As_Ga point defect near the Al<sub>2</sub>O<sub>3</sub>/As-terminated GaAs(001) heterointerface, 8.1 Å into GaAs from interface 2, lower As-terminated (001) GaAs against Al<sub>2</sub>O<sub>3</sub>, site bonded to 4 As by TASK (remark: one site in one model; the same calculation in HSE06 missed its lab check) → energy of the +2/+1 transition level relative to the valence-band edge of GaAs 0.28 eV, energy of the +1/0 transition level relative to the valence-band edge of GaAs 0.68 eV